initially bare InP(110), after adsorbing 1.4 Cl per nm² (1.47 nm² cell) was studied in r2SCAN+rVV10 (remark: a rebuilt layer, which a real surface needn't reach; from a provisional projection), where its mean pre-modification ICOHP of the unbroken back bonds to P for a lifted surface In atom that binds 2 added Cl equals -5.07 eV and its avg. intact In-P back-bond ICOHP (after modification, lifted surface In bonded to 2 added Cl) equals -4.25 eV.